DFT results

## CdAlBiTe (#160)
Boltzmann equation in r2SCAN+rVV10 results
share of the lattice thermal conductivity that is tunnelling between modes at 300 K by the Boltzmann equation in r2SCAN: 1.00 %
ratio of the lattice thermal conductivity in r2SCAN with dispersion forces at 300 K in the best direction to that in the worst: 1.13
lattice thermal conductivity in r2SCAN with dispersion forces at 300 K in the worst direction: 5.76 W/(m K)
mean width of the phonons, as a share of their frequency, in r2SCAN with dispersion forces at 300 K: 1.1 %
mean lattice thermal conductivity at 300 K by the Boltzmann equation in r2SCAN: 6.25 W/(m K)

## Sc₂TiO₅ (#36)
Boltzmann equation in r2SCAN results
share of the lattice thermal conductivity that is tunnelling between modes at 300 K by the Boltzmann equation in r2SCAN: 7.08 %
ratio of the lattice thermal conductivity in r2SCAN at 300 K in the best direction to that in the worst: 1.24
lattice thermal conductivity in r2SCAN at 300 K in the worst direction: 7.75 W/(m K)
mean width of the phonons, as a share of their frequency, in r2SCAN at 300 K: 2.3 %
mean lattice thermal conductivity at 300 K by the Boltzmann equation in r2SCAN: 8.94 W/(m K)

## Bi₃InS₆ (#160)
Boltzmann equation in r2SCAN+rVV10 results
share of the lattice thermal conductivity that is tunnelling between modes at 300 K by the Boltzmann equation in r2SCAN: 17.59 %
mean width of the phonons, as a share of their frequency, at 300 K by the Boltzmann equation in r2SCAN: 5.86 %
mean lattice thermal conductivity at 300 K by the Boltzmann equation in r2SCAN: 1.46 W/(m K)

## ZnGa4As4S (R3m)
Boltzmann equation in r2SCAN results
share of the lattice thermal conductivity that is tunnelling between modes at 300 K by the Boltzmann equation in r2SCAN: 0.87 %
ratio of the best direction's lattice thermal conductivity to the worst's at 300 K by the Boltzmann equation in r2SCAN: 1.30
lattice thermal conductivity in its worst direction at 300 K by the Boltzmann equation in r2SCAN: 17.10 W/(m K)
mean width of the phonons, as a share of their frequency, at 300 K by the Boltzmann equation in r2SCAN: 1.03 %
mean lattice thermal conductivity at 300 K by the Boltzmann equation in r2SCAN: 20.56 W/(m K)
mean lattice thermal conductivity in r2SCAN at 300 K in grains of 20 nm: 4.08 W/(m K)

## Ga2SiSe (I-42d)
Boltzmann equation in r2SCAN results
share of the lattice thermal conductivity that is tunnelling between modes at 300 K by the Boltzmann equation in r2SCAN: 1.19 %
ratio of the best direction's lattice thermal conductivity to the worst's at 300 K by the Boltzmann equation in r2SCAN: 1.10
lattice thermal conductivity in its worst direction at 300 K by the Boltzmann equation in r2SCAN: 10.70 W/(m K)
mean width of the phonons, as a share of their frequency, at 300 K by the Boltzmann equation in r2SCAN: 0.83 %
mean lattice thermal conductivity in r2SCAN at 300 K: 11.41 W/(m K)

## LiScS₂ (#166)
Boltzmann equation in r2SCAN results
share of the lattice thermal conductivity that is tunnelling between modes at 300 K by the Boltzmann equation in r2SCAN: 3.66 %
ratio of the best direction's lattice thermal conductivity to the worst's at 300 K by the Boltzmann equation in r2SCAN: 2.78
lattice thermal conductivity in its worst direction at 300 K by the Boltzmann equation in r2SCAN: 2.45 W/(m K)
mean width of the phonons, as a share of their frequency, at 300 K by the Boltzmann equation in r2SCAN: 5.35 %
mean lattice thermal conductivity in r2SCAN at 300 K: 5.4 W/(m K)

## SrLaTa₂O₃N₃ (#1)
Boltzmann equation in r2SCAN results
share of the lattice thermal conductivity that is tunnelling between modes at 300 K by the Boltzmann equation in r2SCAN: 26.44 %
ratio of the best direction's lattice thermal conductivity to the worst's at 300 K by the Boltzmann equation in r2SCAN: 1.21
lattice thermal conductivity in r2SCAN at 300 K in the worst direction: 2.35 W/(m K)
mean width of the phonons, as a share of their frequency, at 300 K by the Boltzmann equation in r2SCAN: 2.88 %
mean lattice thermal conductivity at 300 K by the Boltzmann equation in r2SCAN: 2.63 W/(m K)

## tetragonal silver gallium sulfide
Boltzmann equation in r2SCAN+rVV10 results
share of the lattice thermal conductivity that is tunnelling between modes at 300 K by the Boltzmann equation in r2SCAN: 13.48 %
ratio of the best direction's lattice thermal conductivity to the worst's at 300 K by the Boltzmann equation in r2SCAN: 1.13
lattice thermal conductivity in its worst direction at 300 K by the Boltzmann equation in r2SCAN: 0.86 W/(m K)
mean width of the phonons, as a share of their frequency, at 300 K by the Boltzmann equation in r2SCAN: 3.52 %
mean lattice thermal conductivity at 300 K by the Boltzmann equation in r2SCAN: 0.94 W/(m K)
experiment: thermal conductivity 1.4 W/(m K) (chalcopyrite)

## CuCd2GaTe4 (I-42m)
Boltzmann equation in r2SCAN+rVV10 results
share of the lattice thermal conductivity that is tunnelling between modes at 300 K by the Boltzmann equation in r2SCAN: 2.00 %
ratio of the best direction's lattice thermal conductivity to the worst's at 300 K by the Boltzmann equation in r2SCAN: 1.19
lattice thermal conductivity in its worst direction at 300 K by the Boltzmann equation in r2SCAN: 3.80 W/(m K)
mean width of the phonons, as a share of their frequency, at 300 K by the Boltzmann equation in r2SCAN: 1.80 %
mean lattice thermal conductivity in r2SCAN with dispersion forces at 300 K: 4.29 W/(m K)

## LaB2O4Cl (P-1)
Boltzmann equation in r2SCAN+rVV10 results
share of the lattice thermal conductivity that is tunnelling between modes at 300 K by the Boltzmann equation in r2SCAN: 7.00 %
mean width of the phonons, as a share of their frequency, at 300 K by the Boltzmann equation in r2SCAN: 2.30 %
mean lattice thermal conductivity in r2SCAN with dispersion forces at 300 K: 4 W/(m K)

## MgHgS2 (P-4m2)
Boltzmann equation in r2SCAN+rVV10 results
share of the lattice thermal conductivity that is tunnelling between modes at 300 K by the Boltzmann equation in r2SCAN: 4.58 %
ratio of the lattice thermal conductivity in r2SCAN with dispersion forces at 300 K in the best direction to that in the worst: 2.32
lattice thermal conductivity in r2SCAN with dispersion forces at 300 K in the worst direction: 1.22 W/(m K)
mean width of the phonons, as a share of their frequency, in r2SCAN with dispersion forces at 300 K: 4.3 %
mean lattice thermal conductivity at 300 K by the Boltzmann equation in r2SCAN: 2.29 W/(m K)

## Cd₄Ge₂O₇(O₃) (#44)
Boltzmann equation in r2SCAN results
share of the lattice thermal conductivity that is tunnelling between modes at 300 K by the Boltzmann equation in r2SCAN: 25.66 %
ratio of the lattice thermal conductivity in r2SCAN at 300 K in the best direction to that in the worst: 1.18
lattice thermal conductivity in r2SCAN at 300 K in the worst direction: 1.03 W/(m K)
mean width of the phonons, as a share of their frequency, in r2SCAN at 300 K: 7.3 %
mean lattice thermal conductivity at 300 K by the Boltzmann equation in r2SCAN: 1.10 W/(m K)

## ZnBe₂S₃ (#43)
Boltzmann equation in r2SCAN results
share of the lattice thermal conductivity that is tunnelling between modes at 300 K by the Boltzmann equation in r2SCAN: 2.00 %
mean width of the phonons, as a share of their frequency, at 300 K by the Boltzmann equation in r2SCAN: 0.60 %
mean lattice thermal conductivity in r2SCAN at 300 K: 19.8 W/(m K)

## AgGaSnS₄ (#82)
Boltzmann equation in r2SCAN results
share of the lattice thermal conductivity that is tunnelling between modes at 300 K by the Boltzmann equation in r2SCAN: 2.63 %
ratio of the best direction's lattice thermal conductivity to the worst's at 300 K by the Boltzmann equation in r2SCAN: 1.06
lattice thermal conductivity in its worst direction at 300 K by the Boltzmann equation in r2SCAN: 2.49 W/(m K)
mean width of the phonons, as a share of their frequency, at 300 K by the Boltzmann equation in r2SCAN: 1.65 %
mean lattice thermal conductivity at 300 K by the Boltzmann equation in r2SCAN: 2.53 W/(m K)
mean lattice thermal conductivity in r2SCAN at 300 K in grains of 20 nm: 0.92 W/(m K)

## MgTe (magnesium telluride) (#216)
Boltzmann equation in r2SCAN results
share of the lattice thermal conductivity that is tunnelling between modes at 300 K by the Boltzmann equation in r2SCAN: 0.64 %
ratio of the best direction's lattice thermal conductivity to the worst's at 300 K by the Boltzmann equation in r2SCAN: 1.00
lattice thermal conductivity in r2SCAN at 300 K in the worst direction: 18.1 W/(m K)
mean width of the phonons, as a share of their frequency, at 300 K by the Boltzmann equation in r2SCAN: 0.78 %
mean lattice thermal conductivity at 300 K by the Boltzmann equation in r2SCAN: 18.13 W/(m K)

## Ra₃Ir₂O₉ (#167)
Boltzmann equation in r2SCAN results
share of the lattice thermal conductivity that is tunnelling between modes at 300 K by the Boltzmann equation in r2SCAN: 10.03 %
mean width of the phonons, as a share of their frequency, at 300 K by the Boltzmann equation in r2SCAN: 1.69 %

## Nd2O3 (R-3c)
Boltzmann equation in r2SCAN results
share of the lattice thermal conductivity that is tunnelling between modes at 300 K by the Boltzmann equation in r2SCAN: 3.50 %
ratio of the best direction's lattice thermal conductivity to the worst's at 300 K by the Boltzmann equation in r2SCAN: 1.25
lattice thermal conductivity in its worst direction at 300 K by the Boltzmann equation in r2SCAN: 7.40 W/(m K)
mean width of the phonons, as a share of their frequency, in r2SCAN at 300 K: 2.3 %
mean lattice thermal conductivity at 300 K by the Boltzmann equation in r2SCAN: 8.65 W/(m K)

## La2TiO5 (Pnma)
Boltzmann equation in r2SCAN results
share of the lattice thermal conductivity that is tunnelling between modes at 300 K by the Boltzmann equation in r2SCAN: 20.32 %
ratio of the best direction's lattice thermal conductivity to the worst's at 300 K by the Boltzmann equation in r2SCAN: 2.28
lattice thermal conductivity in r2SCAN at 300 K in the worst direction: 1.91 W/(m K)
mean width of the phonons, as a share of their frequency, at 300 K by the Boltzmann equation in r2SCAN: 4.48 %
mean lattice thermal conductivity at 300 K by the Boltzmann equation in r2SCAN: 2.78 W/(m K)

## CdGeO₃ (cadmium metagermanate) (#15)
Boltzmann equation in r2SCAN results
share of the lattice thermal conductivity that is tunnelling between modes at 300 K by the Boltzmann equation in r2SCAN: 9.51 %
ratio of the best direction's lattice thermal conductivity to the worst's at 300 K by the Boltzmann equation in r2SCAN: 1.52
lattice thermal conductivity in r2SCAN at 300 K in the worst direction: 3.03 W/(m K)
mean width of the phonons, as a share of their frequency, at 300 K by the Boltzmann equation in r2SCAN: 2.28 %
mean lattice thermal conductivity at 300 K by the Boltzmann equation in r2SCAN: 3.61 W/(m K)

## Mg₂Al₂Po₅ (#164)
Boltzmann equation in r2SCAN+rVV10 results
share of the lattice thermal conductivity that is tunnelling between modes at 300 K by the Boltzmann equation in r2SCAN: 5.29 %
ratio of the lattice thermal conductivity in r2SCAN with dispersion forces at 300 K in the best direction to that in the worst: 3.63
lattice thermal conductivity in its worst direction at 300 K by the Boltzmann equation in r2SCAN: 0.66 W/(m K)
mean width of the phonons, as a share of their frequency, in r2SCAN with dispersion forces at 300 K: 4.1 %
mean lattice thermal conductivity at 300 K by the Boltzmann equation in r2SCAN: 1.81 W/(m K)

## Cd₂OTe (#122)
Boltzmann equation in r2SCAN+rVV10 results
share of the lattice thermal conductivity that is tunnelling between modes at 300 K by the Boltzmann equation in r2SCAN: 5.13 %
mean width of the phonons, as a share of their frequency, at 300 K by the Boltzmann equation in r2SCAN: 2.37 %

## ZnBe₃Te₄ (#215)
Boltzmann equation in r2SCAN+rVV10 results
share of the lattice thermal conductivity that is tunnelling between modes at 300 K by the Boltzmann equation in r2SCAN: 1.00 %
ratio of the best direction's lattice thermal conductivity to the worst's at 300 K by the Boltzmann equation in r2SCAN: 1.00
lattice thermal conductivity in r2SCAN with dispersion forces at 300 K in the worst direction: 26.1 W/(m K)
mean width of the phonons, as a share of their frequency, at 300 K by the Boltzmann equation in r2SCAN: 0.40 %
mean lattice thermal conductivity at 300 K by the Boltzmann equation in r2SCAN: 26.14 W/(m K)

## scheelite-type yttrium orthovanadate
Boltzmann equation in r2SCAN results
share of the lattice thermal conductivity that is tunnelling between modes at 300 K by the Boltzmann equation in r2SCAN: 5.35 %
ratio of the best direction's lattice thermal conductivity to the worst's at 300 K by the Boltzmann equation in r2SCAN: 1.24
lattice thermal conductivity in its worst direction at 300 K by the Boltzmann equation in r2SCAN: 6.43 W/(m K)
mean width of the phonons, as a share of their frequency, at 300 K by the Boltzmann equation in r2SCAN: 1.56 %
mean lattice thermal conductivity at 300 K by the Boltzmann equation in r2SCAN: 7.48 W/(m K)
mean lattice thermal conductivity in r2SCAN at 300 K in grains of 20 nm: 3.75 W/(m K)
experiment: YVO4 (I41/amd): thermal conductivity 7 W/(m K) (single crystal, along a, undoped, approximate literature average)

## InGeTe3 (P-31m)
Boltzmann equation in r2SCAN+rVV10 results
share of the lattice thermal conductivity that is tunnelling between modes at 300 K by the Boltzmann equation in r2SCAN: 5.97 %
lattice thermal conductivity in r2SCAN with dispersion forces at 300 K in the worst direction: 0.77 W/(m K)
mean width of the phonons, as a share of their frequency, in r2SCAN with dispersion forces at 300 K: 2.7 %